Calculated properties

r2SCAN+rVV10 predicts that I4/mcm Fe2B(211) on Fd-3m Si(110) has a shortest nearest-neighbour distance across the interface of 2.08 Å and an interface dipole potential of -0.16 eV.
r2SCAN+rVV10 predicts that I4/mmm TiGa3(101) on P3121 Te(10-10) has a shortest nearest-neighbour distance across the interface of 2.50 Å and an interface dipole potential of 0.05 eV.
r2SCAN+rVV10 gives Pd2Si(10-10) on top of InGaSb2(100) [zincblende (110)] a shortest nearest-neighbour distance across the interface of 2.61 Å and an interface dipole potential of 0.69 eV.
r2SCAN+rVV10 predicts that TaN(10-11) (P-6m2) on top of Pb2O3(100) has a shortest nearest-neighbour distance across the interface of 1.94 Å and an interface dipole potential of -0.08 eV.